harmonic transition-state theory on RPBE//rev-vdW-DF2 gives scission of surface-bound CCHC into surface-bound CHC and a carbon adatom on Ru(10-15) a decadic logarithm of the forward rate coefficient in s⁻¹ at 200 °C of 4.7, a decadic logarithm of the forward rate coefficient in s⁻¹ at 300 °C of 6.2, a decadic logarithm of the forward rate coefficient in s⁻¹ at 400 °C of 7.3 and a lg(k$_{rev}$/s⁻¹) at 300 °C, site-normalised, unit coverages of -0.8.

harmonic transition-state theory on r²SCAN+rVV10//rev-vdW-DF2 predicts that CH$_{3}$CNCH$_{2}$* → CH$_{3}$CNCH* + H* on Al/Ir-terminated IrAl(110) (remark: the same calculation in rev-vdW-DF2 missed its lab check on barriers) has a decadic logarithm of the forward rate coefficient in s⁻¹ at 200 °C of 11.1, a decadic logarithm of the forward rate coefficient in s⁻¹ at 300 °C of 11.6, a decadic logarithm of the forward rate coefficient in s⁻¹ at 400 °C of 11.9 and a lg(k$_{rev}$/s⁻¹) at 300 °C, site-normalised, unit coverages of 4.5.

harmonic transition-state theory on rev-vdW-DF2 gives the elementary reaction chain-C6* → CCCCC* + C* over Mo(110) (chain-C6: a chain of bare carbon atoms) (remark: this method missed its lab check on barriers) a decadic logarithm of the forward rate coefficient in s⁻¹ at 200 °C of -2.0, a decadic logarithm of the forward rate coefficient in s⁻¹ at 300 °C of 0.8, a decadic logarithm of the forward rate coefficient in s⁻¹ at 400 °C of 2.7 and a lg(k$_{rev}$/s⁻¹) at 300 °C, site-normalised, unit coverages of 0.0.

harmonic transition-state theory on optB88-vdW//rev-vdW-DF2 predicts that the reaction Al(Me-amd)(C2H5)2* → Al(C2H5)2* + Me-amd* on Al/Co-terminated CoAl(110) (Me-amd: N,N'-dimethylacetamidinate) (remark: the same calculation in rev-vdW-DF2 missed its lab check on barriers) has a decadic logarithm of the forward rate coefficient in s⁻¹ at 200 °C of 12.1, a decadic logarithm of the forward rate coefficient in s⁻¹ at 300 °C of 12.3, a decadic logarithm of the forward rate coefficient in s⁻¹ at 400 °C of 12.5, a lg(k$_{rev}$/s⁻¹) at 300 °C, site-normalised, unit coverages of 11.4 and a log10 of the reactive sticking probability at 300 °C of 0.0.

harmonic transition-state theory on RPBE//rev-vdW-DF2 predicts that C$_{2}$H$_{2}$(ads) → CHC(ads) + H(ads) on Si-terminated TaSi$_{2}$(10-12) has a decadic logarithm of the forward rate coefficient in s⁻¹ at 200 °C of 3.6, a decadic logarithm of the forward rate coefficient in s⁻¹ at 300 °C of 5.3, a decadic logarithm of the forward rate coefficient in s⁻¹ at 400 °C of 6.4, a lg(k$_{rev}$/s⁻¹) at 300 °C, site-normalised, unit coverages of 4.9 and a log10 of the reactive sticking probability at 300 °C of 0.0.

harmonic transition-state theory on rev-vdW-DF2 gives the reaction NiCp(NO)* → Ni(NO)* + (Cp)* on Ni-terminated δ-Ni2Si(100) (axes b < a < c) (remark: this method missed its lab check on barriers) a decadic logarithm of the forward rate coefficient in s⁻¹ at 200 °C of 1.6, a decadic logarithm of the forward rate coefficient in s⁻¹ at 300 °C of 3.7, a decadic logarithm of the forward rate coefficient in s⁻¹ at 400 °C of 5.1, a lg(k$_{rev}$/s⁻¹) at 300 °C, site-normalised, unit coverages of 4.0 and a log10 of the reactive sticking probability at 300 °C of 0.0.

harmonic transition-state theory on r²SCAN+rVV10//rev-vdW-DF2 gives AlH$_{2}$Cl(ads) → AlHCl(ads) + H(ads) on Al-terminated RuAl(100) (remark: the same calculation in rev-vdW-DF2 missed its lab check on barriers) a decadic logarithm of the forward rate coefficient in s⁻¹ at 200 °C of 0.2, a decadic logarithm of the forward rate coefficient in s⁻¹ at 300 °C of 2.5, a decadic logarithm of the forward rate coefficient in s⁻¹ at 400 °C of 4.1, a lg(k$_{rev}$/s⁻¹) at 300 °C, site-normalised, unit coverages of 10.0 and a log10 of the reactive sticking probability at 300 °C of 0.0.

harmonic transition-state theory on rev-vdW-DF2 predicts that the reaction MoO* → Mo* + O* on Si-terminated hexagonal MoSi2(10-11) (remark: this method missed its lab check on barriers; the saddle has no imaginary mode on a rigid slab; the barrier may be far too high, as the path may not begin at the reactant's lowest pose) has a decadic logarithm of the forward rate coefficient in s⁻¹ at 200 °C of 2.9, a decadic logarithm of the forward rate coefficient in s⁻¹ at 300 °C of 4.6, a decadic logarithm of the forward rate coefficient in s⁻¹ at 400 °C of 5.8 and a lg(k$_{rev}$/s⁻¹) at 300 °C, site-normalised, unit coverages of 8.3.

harmonic transition-state theory on rev-vdW-DF2 predicts that *WOF$_{4}$ + *Si → *WOF$_{3}$ + *SiF on W(110) (remark: this method missed its lab check on barriers) has a log10(k$_{f}$/s⁻¹) at 200 °C, per site at unit coverages of 8.6, a log10(k$_{f}$/s⁻¹) at 300 °C, per site at unit coverages of 9.4, a log10(k$_{f}$/s⁻¹) at 400 °C, per site at unit coverages of 9.9 and a lg(k$_{rev}$/s⁻¹) at 300 °C, site-normalised, unit coverages of -0.2.

harmonic transition-state theory on rev-vdW-DF2 predicts that CH$_{2}$CHCH* → CHCHCH* + H* on N/Ti-terminated TiN(100) (remark: this method missed its lab check on barriers) has a decadic logarithm of the forward rate coefficient in s⁻¹ at 200 °C of -1.5, a decadic logarithm of the forward rate coefficient in s⁻¹ at 300 °C of 0.8, a decadic logarithm of the forward rate coefficient in s⁻¹ at 400 °C of 2.3 and a lg(k$_{rev}$/s⁻¹) at 300 °C, site-normalised, unit coverages of 9.2.

harmonic transition-state theory on r²SCAN+rVV10//rev-vdW-DF2 predicts that Al(CH$_{3}$CH(CH$_{2}$)CH$_{3}$)2 → Al(CH$_{3}$CH(CH$_{2}$)CH$_{3}$) + CH$_{3}$CH(CH$_{2}$)CH$_{3}$ (all species adsorbed, Al$_{3}$Sc(111), Al/Sc termination) (remark: the same calculation in rev-vdW-DF2 missed its lab check on barriers) has a decadic logarithm of the forward rate coefficient in s⁻¹ at 200 °C of 4.6, a decadic logarithm of the forward rate coefficient in s⁻¹ at 300 °C of 6.0, a decadic logarithm of the forward rate coefficient in s⁻¹ at 400 °C of 7.1 and a lg(k$_{rev}$/s⁻¹) at 300 °C, site-normalised, unit coverages of 5.9.

harmonic transition-state theory on rev-vdW-DF2 gives the elementary step SiF2I2* → SiFI2* + F* on the Si-terminated (011) surface of MnP-type RhSi (axes b < a < c) (remark: this method missed its lab check on barriers; the path may rise further; only an estimate, as no saddle converged; further bonds break past the saddle) a decadic logarithm of the forward rate coefficient in s⁻¹ at 200 °C of 10.3, a decadic logarithm of the forward rate coefficient in s⁻¹ at 300 °C of 10.6, a decadic logarithm of the forward rate coefficient in s⁻¹ at 400 °C of 10.8, a lg(k$_{rev}$/s⁻¹) at 300 °C, site-normalised, unit coverages of -1.7 and a log10 of the reactive sticking probability at 300 °C of -0.7.

harmonic transition-state theory on optB88-vdW//rev-vdW-DF2 predicts that the reaction Mo(HBr)(NH)* → Mo(NH)* + HBr* on Mo/N-terminated β-Mo2N(001) (remark: the same calculation in rev-vdW-DF2 missed its lab check on barriers) has a decadic logarithm of the forward rate coefficient in s⁻¹ at 200 °C of 9.6, a decadic logarithm of the forward rate coefficient in s⁻¹ at 300 °C of 10.2 and a decadic logarithm of the forward rate coefficient in s⁻¹ at 400 °C of 10.5.

harmonic transition-state theory on rev-vdW-DF2 predicts that the Cl-transfer step from adsorbed SiHCl to the Ir(111) surface, SiHCl* → SiH* + Cl* (remark: this method missed its lab check on barriers) has a decadic logarithm of the forward rate coefficient in s⁻¹ at 200 °C of 11.3, a decadic logarithm of the forward rate coefficient in s⁻¹ at 300 °C of 11.6, a decadic logarithm of the forward rate coefficient in s⁻¹ at 400 °C of 11.7 and a lg(k$_{rev}$/s⁻¹) at 300 °C, site-normalised, unit coverages of 9.7.

harmonic transition-state theory on RPBE//rev-vdW-DF2 gives the O-transfer step from adsorbed CF$_{3}$C(O)CC(O)O to the Cu(111) surface, CF$_{3}$C(O)CC(O)O* → CF$_{3}$C(O)CCO* + O* a decadic logarithm of the forward rate coefficient in s⁻¹ at 200 °C of 9.0, a decadic logarithm of the forward rate coefficient in s⁻¹ at 300 °C of 9.7, a decadic logarithm of the forward rate coefficient in s⁻¹ at 400 °C of 10.3 and a lg(k$_{rev}$/s⁻¹) at 300 °C, site-normalised, unit coverages of 8.3.

harmonic transition-state theory on RPBE//rev-vdW-DF2 gives the reaction HF* + O* → OH* + F* on Al-terminated θ-CuAl2(001) (remark: a lower minimum lies just before the saddle) a log10(k$_{f}$/s⁻¹) at 200 °C, per site at unit coverages of 7.0, a log10(k$_{f}$/s⁻¹) at 300 °C, per site at unit coverages of 7.9 and a log10(k$_{f}$/s⁻¹) at 400 °C, per site at unit coverages of 8.5.

harmonic transition-state theory on rev-vdW-DF2 gives CCHCCHC(ads) → CCHC(ads) + CHC(ads) on TiSi(210) (Si termination, cell axes b < c < a) (remark: this method missed its lab check on barriers; the barrier may be too low, as DFT didn't follow the whole path) a decadic logarithm of the forward rate coefficient in s⁻¹ at 200 °C of 0.0, a decadic logarithm of the forward rate coefficient in s⁻¹ at 300 °C of 2.3, a decadic logarithm of the forward rate coefficient in s⁻¹ at 400 °C of 3.9 and a lg(k$_{rev}$/s⁻¹) at 300 °C, site-normalised, unit coverages of 5.1.

harmonic transition-state theory on rev-vdW-DF2 predicts that SiCl$_{2}$F$_{2}$* → SiClF$_{2}$* + Cl* on Co/Si-terminated CoSi(100) (remark: this method missed its lab check on barriers; an adsorbed state has a lower form, perhaps behind a barrier; DFT didn't follow the whole path) has a decadic logarithm of the forward rate coefficient in s⁻¹ at 200 °C of 9.0, a decadic logarithm of the forward rate coefficient in s⁻¹ at 300 °C of 9.5 and a decadic logarithm of the forward rate coefficient in s⁻¹ at 400 °C of 9.9.

harmonic transition-state theory on RPBE//rev-vdW-DF2 gives the reaction Al(CH3)2ClF* + RhF5* → Rh(CH3)F5* + Al(CH3)ClF* on Al/Rh-terminated RhAl(110) (remark: only an estimate, as no saddle converged; further bonds break past the saddle) a log10(k$_{f}$/s⁻¹) at 200 °C, per site at unit coverages of 0.4, a log10(k$_{f}$/s⁻¹) at 300 °C, per site at unit coverages of 2.4, a log10(k$_{f}$/s⁻¹) at 400 °C, per site at unit coverages of 3.8 and a lg(k$_{rev}$/s⁻¹) at 300 °C, site-normalised, unit coverages of 9.6.

harmonic transition-state theory on r²SCAN+rVV10//rev-vdW-DF2 gives the reaction Rh(EtCp)(cod)* → Rh(cyclo[C(CHCH3)CHCHCHCH])(cod)* + H* on Rh(111) (cod: 1,5-cyclooctadiene) (remark: the same calculation in rev-vdW-DF2 missed its lab check on barriers; the slab's lower magnetic state isn't used) a decadic logarithm of the forward rate coefficient in s⁻¹ at 200 °C of 11.3, a decadic logarithm of the forward rate coefficient in s⁻¹ at 300 °C of 11.5, a decadic logarithm of the forward rate coefficient in s⁻¹ at 400 °C of 11.7, a lg(k$_{rev}$/s⁻¹) at 300 °C, site-normalised, unit coverages of -6.8 and a log10 of the reactive sticking probability at 300 °C of 0.0.

harmonic transition-state theory on r²SCAN+rVV10//rev-vdW-DF2 predicts that SiH$_{3}$(ads) → SiH$_{2}$(ads) + H(ads) on Si-terminated Mo$_{3}$Si(110) (remark: the same calculation in rev-vdW-DF2 missed its lab check on barriers) has a decadic logarithm of the forward rate coefficient in s⁻¹ at 200 °C of 11.4, a decadic logarithm of the forward rate coefficient in s⁻¹ at 300 °C of 11.7 and a decadic logarithm of the forward rate coefficient in s⁻¹ at 400 °C of 12.0.

harmonic transition-state theory on optB88-vdW//rev-vdW-DF2 predicts that CH$_{3}$C(C)NCHCHN* dissociation into CH$_{3}$CC* and NCHCHN* on the Al/Ni-terminated NiAl(110) surface (remark: the same calculation in rev-vdW-DF2 missed its lab check on barriers) has a decadic logarithm of the forward rate coefficient in s⁻¹ at 200 °C of 3.1, a decadic logarithm of the forward rate coefficient in s⁻¹ at 300 °C of 4.9, a decadic logarithm of the forward rate coefficient in s⁻¹ at 400 °C of 6.1 and a lg(k$_{rev}$/s⁻¹) at 300 °C, site-normalised, unit coverages of 3.2.

harmonic transition-state theory on optB88-vdW//rev-vdW-DF2 predicts that the reaction Ni(iPr-dad)2* → Ni(CH3CH(CH3)NCHCHNC(CH3)CH3)(iPr-dad)* + H* on Ni/Si-terminated NiSi(111) (iPr-dad: 1,4-diisopropyl-1,4-diazabutadiene) (remark: the same calculation in rev-vdW-DF2 missed its lab check on barriers) has a decadic logarithm of the forward rate coefficient in s⁻¹ at 200 °C of 9.4, a decadic logarithm of the forward rate coefficient in s⁻¹ at 300 °C of 10.1, a decadic logarithm of the forward rate coefficient in s⁻¹ at 400 °C of 10.6, a lg(k$_{rev}$/s⁻¹) at 300 °C, site-normalised, unit coverages of -14.0 and a log10 of the reactive sticking probability at 300 °C of 0.0.

harmonic transition-state theory on RPBE//rev-vdW-DF2 gives cyclo[C(CH)CCHCHCH](ad) → CHCCHCHCHC(ad) on IrSi(011) (Si-terminated, axes b < a < c) (remark: a much lower path may exist) a decadic logarithm of the forward rate coefficient in s⁻¹ at 200 °C of -8.3, a decadic logarithm of the forward rate coefficient in s⁻¹ at 300 °C of -4.7, a decadic logarithm of the forward rate coefficient in s⁻¹ at 400 °C of -2.2 and a log10 of the reverse rate coefficient in s⁻¹ at 300 °C of 3.5.

harmonic transition-state theory on rev-vdW-DF2 gives the reaction CH* → C* + H* on Si-terminated ZrSi2(021) (axes c < a < b) (remark: this method missed its lab check on barriers) a decadic logarithm of the forward rate coefficient in s⁻¹ at 200 °C of -3.0, a decadic logarithm of the forward rate coefficient in s⁻¹ at 300 °C of -0.1, a decadic logarithm of the forward rate coefficient in s⁻¹ at 400 °C of 1.9 and a lg(k$_{rev}$/s⁻¹) at 300 °C, site-normalised, unit coverages of 0.0.

harmonic transition-state theory on optB88-vdW//rev-vdW-DF2 predicts that the splitting of CH$_{2}$OH* into CH$_{2}$* and OH* on the tetragonal WSi$_{2}$(112) surface with silicon as the outermost layer (remark: the same calculation in rev-vdW-DF2 missed its lab check on barriers) has a decadic logarithm of the forward rate coefficient in s⁻¹ at 200 °C of 3.2, a decadic logarithm of the forward rate coefficient in s⁻¹ at 300 °C of 4.8 and a decadic logarithm of the forward rate coefficient in s⁻¹ at 400 °C of 5.9.

harmonic transition-state theory on optB88-vdW//rev-vdW-DF2 predicts that Hf(NH$_{3}$)Cl$_{4}$* → Hf(NH$_{2}$)Cl$_{4}$* + H* on Hf/N-terminated HfN(100) (remark: the same calculation in rev-vdW-DF2 missed its lab check on barriers; the program warned about an electronic state; a much lower path may exist) has a decadic logarithm of the forward rate coefficient in s⁻¹ at 200 °C of -4.7, a decadic logarithm of the forward rate coefficient in s⁻¹ at 300 °C of -1.8, a decadic logarithm of the forward rate coefficient in s⁻¹ at 400 °C of 0.3 and a lg(k$_{rev}$/s⁻¹) at 300 °C, site-normalised, unit coverages of -8.7.

harmonic transition-state theory on rev-vdW-DF2 gives the reaction H$_{2}$O* + Cl* → HCl* + OH* on Si-terminated Mo$_{5}$Si$_{3}$(110) (remark: this method missed its lab check on barriers) a log10(k$_{f}$/s⁻¹) at 200 °C, per site at unit coverages of 4.9, a log10(k$_{f}$/s⁻¹) at 300 °C, per site at unit coverages of 6.1, a log10(k$_{f}$/s⁻¹) at 400 °C, per site at unit coverages of 6.9 and a lg(k$_{rev}$/s⁻¹) at 300 °C, site-normalised, unit coverages of 11.9.

harmonic transition-state theory on RPBE//rev-vdW-DF2 gives the reaction SiCl3CH2CHCH2* → CH2CHCH2* + SiCl3* on Si-terminated CoSi2(111) (remark: the reactant is unbound in this method, so this means little) a decadic logarithm of the forward rate coefficient in s⁻¹ at 200 °C of -2.5, a decadic logarithm of the forward rate coefficient in s⁻¹ at 300 °C of 0.4 and a decadic logarithm of the forward rate coefficient in s⁻¹ at 400 °C of 2.4.

harmonic transition-state theory on rev-vdW-DF2 predicts that decomposition of adsorbed Co(CO)$_{2}$(NO) to adsorbed Co(CO)(NO) and adsorbed CO on the Co(0001) surface (remark: this method missed its lab check on barriers) has a decadic logarithm of the forward rate coefficient in s⁻¹ at 200 °C of 9.3, a decadic logarithm of the forward rate coefficient in s⁻¹ at 300 °C of 9.6 and a decadic logarithm of the forward rate coefficient in s⁻¹ at 400 °C of 9.9.